According to optPBE-vdW, a substitutional I impurity at the S site in Ag₂CuSbS₄ (I4̄2m, tetragonal) (1 of 16 replaced) (remark: doubtful: it includes the strain energy of another functional's geometry) has an energy of substitution of -0.1 eV. According to PBEsol, Se substituting for O (site 4 of 6) in Ta2GeO6 (Cc) (1 in 24) has an energy of substitution of 6.0 eV. According to rVV10, Lu substituting for Ca in Ca2Bi2Se5 (P-3m1) (1 in 8) has an energy of substitution of 0.7 eV. According to LDA, a substitutional Ga impurity at the B site in tetragonal Cr₂B (1 of 8 replaced) (remark: doubtful: it includes the strain energy of another functional's geometry) has an energy of substitution of 3.6 eV. At the r²SCAN+rVV10 level, a substitutional Ru impurity at the Rh site in NbRhNi₂ (Pmmn, orthorhombic) (1 of 8 replaced) shows an energy of substitution of 0.5 eV. According to PBEsol, a substitutional Ga impurity at the Pb site (6-fold site) in Pb₂STe (Pmc2₁, orthorhombic) (1 of 16 replaced) has an energy of substitution of 0.4 eV. At the LDA level, a substitutional Ir impurity at the Nb site in ilmenite-type LiNbO₃ (R3̄, rhombohedral) (1 of 8 replaced) (remark: doubtful: it includes the strain energy of another functional's geometry) shows an energy of substitution of 8.3 eV. According to r²SCAN, a substitutional Cd impurity at the Ga site (site 1 of 2) in MgScGa₆ (P4/mmm, tetragonal) (1 of 24 replaced) has an energy of substitution of 0.2 eV. At the PET-OMat-S+D3(BJ) (machine-learned potential) level, a substitutional Sb impurity at the P site (8-fold site) in Sr₂HgP₂ (Cmc2₁, orthorhombic) (1 of 12 replaced) shows an energy of substitution of 0.4 eV. At the PBEsol level, In substituting for Cu in stannite Cu2ZnSiTe4 (I-42m) (1 in 8) (remark: doubtful) shows an energy of substitution of 1.3 eV. At the r²SCAN level, a substitutional Al impurity at the Zn site in CsRb₃Zn₂Sn₂ (Pm, monoclinic) (1 of 8 replaced) shows an energy of substitution of 0.5 eV. At the SOGGA11 level, a substitutional N impurity at the C site (site 6 of 6) in Ta₂NbSi₃C₆ (P3m1, trigonal) (1 of 24 replaced) shows an energy of substitution of -0.7 eV. At the LDA level, a substitutional Br impurity at the O site in ZnAl₂O₄ spinel (Fd3̄m, cubic) (1 of 16 replaced) (remark: doubtful: it includes the strain energy of another functional's geometry) shows an energy of substitution of 7.5 eV. According to PET-OMat-S (machine-learned potential), Cu substituting for Zn in AgZn2Ga (P4/mmm) (1 in 16) has an energy of substitution of 0.0 eV. At the PET-OMAD-S (machine-learned potential) level, a substitutional In impurity at the Ag site in AgSn₅ (Fmmm, orthorhombic) (1 of 4 replaced) shows an energy of substitution of 0.3 eV. According to r²SCAN, a substitutional S impurity at the C site in Sc₃C₂ (P3̄m1, trigonal) (1 of 14 replaced) has an energy of substitution of -3.2 eV. At the r²SCAN level, a substitutional Ga impurity at the Al site in PdNi₄AlP (P4/mmm, tetragonal) (1 of 4 replaced) shows an energy of substitution of 0.7 eV. At the r²SCAN level, a substitutional Zn impurity at the Ga site in InGaSn₂ (P4/mmm, tetragonal) (1 of 8 replaced) (remark: doubtful: the k-mesh, or the interpolation on it, may be too coarse) shows an energy of substitution of 0.7 eV. According to r²SCAN+SOC, a substitutional Zn impurity at the Ag site in Mg₂La₃Ag (P4/mmm, tetragonal) (1 of 4 replaced) has an energy of substitution of 0.0 eV. According to r²SCAN, a substitutional Mn impurity at the Sc site (site 3 of 5) in Sc₁₂GaAl₃ (P4/mmm, tetragonal) (1 of 24 replaced) (remark: doubtful) has an energy of substitution of -0.5 eV. According to r²SCAN, a substitutional O impurity at the N site (3-fold site) in W₂N₃ (P6₃/mmc, hexagonal) (1 of 24 replaced) (remark: doubtful: it includes the strain energy of another functional's geometry) has an energy of substitution of -3.1 eV. According to r²SCAN, a substitutional Au impurity at the Ti site in C11b Ti₂Pd (1 of 18 replaced) has an energy of substitution of 0.5 eV. According to r²SCAN, Se substituting for N (site 3 of 4) in Hf3Ti3C2N4 (P4mm) (1 in 16) (remark: doubtful) has an energy of substitution of 3.5 eV. At the r²SCAN+rVV10 level, a substitutional Au impurity at the Rh site in IrRh₃ (Pm3̄m, cubic) (1 of 24 replaced) (remark: doubtful: it includes the strain energy of another functional's geometry) shows an energy of substitution of 0.9 eV.